Calculated properties

We ran GGA-PBEsol on the (100) surface of MgFeF4 (Cmmm) (6.7 Å film) and found that its surface energy σ is 0.49 J/m².